First-principles data

formula; symmetry; case; functional; result
Si5C3Ge2; Imm2; +3% biaxial strain in the (001) plane, other dimensions held; r2SCAN meta-GGA; "mean NN distance 2.046 angstrom; minimum first-shell distance around Ge 2.310 angstrom; longest Ge bond length in the first coordination shell 2.364 angstrom"
ordered CoGe0.4Si0.6; P4/mmm, tetragonal; +1% (001) biaxial strain, out-of-plane dimension fixed; GGA-PBE; "mean NN distance 2.438 angstrom; minimum first-shell distance around Ge 2.542 angstrom; longest Ge bond length in the first coordination shell 3.155 angstrom"
Zn2NBr; -; 2D slab, lattice fixed to that of Zn2NCl; GGA-PBE; "mean NN distance 2.096 angstrom; geometric thickness (center to center of the outermost atoms) 3.713 angstrom; ⟨dNN⟩ (Br site, 3-fold coordination) 2.555 angstrom"
PtNiSi2; Pmn21, orthorhombic; uniaxial ε_[100] = +2.4%, ε⊥ = 0; GGA-PBEsol; "mean NN distance 2.362 angstrom; minimum first-shell distance around Si 2.352 angstrom; longest Si bond length in the first coordination shell 2.785 angstrom"
Pd3In4; I4/mmm; on the lattice of Ag3In4; DFT-LDA; "mean NN distance 2.826 angstrom; ⟨dNN⟩ (Pd site, 12-fold coordination) 2.917 angstrom"
ordered Mg0.25Zn0.75O; P3m1, trigonal; -1.5% (10-10) biaxial strain, out-of-plane dimension fixed; GGA-PBEsol; "mean NN distance 1.953 angstrom; minimum first-shell distance around O 1.940 angstrom; longest O bond length in the first coordination shell 1.970 angstrom"
Ga5AlN6; R3, rhombohedral; uniaxial ε_[0001] = +1%, ε⊥ = 0; r2SCAN meta-GGA; "mean NN distance 1.929 angstrom; minimum first-shell distance around Ga 1.946 angstrom; longest Ga bond length in the first coordination shell 1.971 angstrom"
GeS (germanium(II) sulfide); -; 2D slab; DFT-LDA; "mean NN distance 2.400 angstrom; geometric thickness (center to center of the outermost atoms) 2.410 angstrom; lattice constant a 3.546 angstrom; b-axis length 10.16 angstrom; ⟨dNN⟩ (S site, 3-fold coordination) 2.419 angstrom"
ordered HfS0.5Se1.5; -; 2D slab, in-plane εxx = εyy = +6%; GGA-PBE; "mean NN distance 2.679 angstrom; geometric thickness (center to center of the outermost atoms) 3.052 angstrom; minimum first-shell distance around S 2.603 angstrom; longest S bond length in the first coordination shell 2.606 angstrom"
InAlAsBi; Pmm2, orthorhombic; [010]–[001] shear strain: +2.4%; GGA-PBEsol; "mean NN distance 2.607 angstrom; minimum first-shell distance around Bi 2.703 angstrom; longest Bi bond length in the first coordination shell 2.845 angstrom"
BN; -; sheet, -1.5% biaxial strain in its plane; GGA-PBEsol; "mean NN distance 1.425 angstrom; geometric thickness (center to center of the outermost atoms) 0.000 angstrom; minimum first-shell distance around B 1.425 angstrom; longest B bond length in the first coordination shell 1.425 angstrom"
MoTiSe4; -; 2D slab; GGA-PBEsol; "mean NN distance 2.524 angstrom; geometric thickness (center to center of the outermost atoms) 3.274 angstrom; lattice constant a 3.356 angstrom; b-axis length 5.777 angstrom; ⟨dNN⟩ (Mo site, 6-fold coordination) 2.537 angstrom"
beta-tungsten diphosphide; -; [100]–[010] shear strain: +1.12%; GGA-PBEsol; "mean NN distance 2.262 angstrom; minimum first-shell distance around P 2.160 angstrom; longest P bond length in the first coordination shell 2.160 angstrom"
NbRu2Al; P4/mmm, tetragonal; [110]–[001] shear strain: +4.5%; DFT-LDA; "mean NN distance 2.571 angstrom; minimum first-shell distance around Al 2.560 angstrom; longest Al bond length in the first coordination shell 2.669 angstrom"
Ta6C2N; P312; +1.5% biaxial strain in the (0001) plane, other dimensions held; GGA-PBE; "mean NN distance 2.198 angstrom; minimum first-shell distance around Ta 2.196 angstrom; longest Ta bond length in the first coordination shell 2.208 angstrom"
MnFe2Co2; Fmmm, orthorhombic; +2.25% (001) biaxial strain, out-of-plane dimension fixed; GGA-PBEsol; "mean NN distance 2.425 angstrom; minimum first-shell distance around Fe 2.424 angstrom; longest Fe bond length in the first coordination shell 2.474 angstrom"